Computed values

We ran optB88-vdW//rev-vdW-DF2 on Hf(N(CH3)2)(NH) adsorbed on Hf/N-terminated HfN(100) (remark: the same calculation in rev-vdW-DF2 missed its lab check; the program warned about an electronic state) and found that its reaction energy to form it from solid hafnium and gaseous CH4, NH3 and H2 is -0.82 eV.